Computed values

compound & space group & experimental value & functional & result \\
\hline
CdCl2 & #58 & CdCl2 (R-3m): cohesive energy 2.57 eV per atom (heats of formation); CdCl2 (hexagonal, R-3m): density 4.047 g/cm³ (298 K) & r2SCAN+rVV10 & density 4.17 g/cc; energy of cohesion 2.73 eV atom⁻¹ \\
SnSe & #12 & SnSe (orthorhombic, Pnma): hole mass 0.15 m_e (density-of-states) & r2SCAN & effective hole mass m_h* along the direction of largest mass 0.76 m₀; energy separation to the next band at the valence band maximum 0.40 eV; smallest vertical gap to the next band up among states near the conduction band edge 2.03 eV; smallest energy separation to the next band among states near the valence band maximum 0.22 eV; mean effective mass m* of the heavier charge carrier 0.30 m₀ \\